Calculated properties

Formula & Case & Theory & Remark & E$_B$(Hf 4f7/2) − E$_B$(substrate Hf 4f7/2) [eV] & Initial-state Hf 4f7/2 chemical shift referenced to the substrate signal [eV] & Hf 4f7/2 XPS shift due to final-state effects, measured from the substrate's own peak [eV] \\
\hline
monoclinic HfO$_2$(-111) hydroxylated to 2.3 bridged and 2.3 terminal OH groups/nm² & Hf atom (in Cl2HHfO; bonded to O and 2 Cl, and to 3 O of the surface) of the adsorbed product of the step O-HfCl3* + H2O → O-HfCl2(OH)* + HCl (earlier: HfCl4 binds at O-H and loses Cl as HCl), at a coverage of 0.76/nm² & r2SCAN ΔSCF on r2SCAN+rVV10 geometries & its lab check passed, but had no case like this; the product may have lower forms; less sure for a transition metal in a compound & 0.53 & 0.31 & 0.22 \\